Computed values

When one impact of a neutral 35 eV Ar atom on bare monoclinic HfO$_{2}$($\bar{1}$11) slab (incident along the normal, aimed at a point 0.1 Å from the highest Hf atom, on a line that passes 1.69 Å from O at the top and 0.10 Å from Hf 0.9 Å below the top, slab at 0 K) is calculated with r2SCAN molecular dynamics (remark: not checked against measurements; one trajectory, not a mean), the reflected Ar kinetic energy is 15.52 eV, the fraction of incident energy retained by the reflected Ar is 44.3 %, the θ$_{f}$ (scattered Ar, from normal) is 10 ° and the angle between the incoming and outgoing velocity vectors of the reflected argon is 170 °.